Within r2SCAN, Mg1 O12 S3 Zr1 in R3c, no. 161 is found to have a ∂E_g/∂p of 3.4 meV/GPa, a calculated change in band gap per unit volumetric strain of -0.14 eV, a calculated direct-gap volume deformation potential a_V of 0.26 eV and a bulk modulus −V(∂P/∂V) of 41.8 GPa.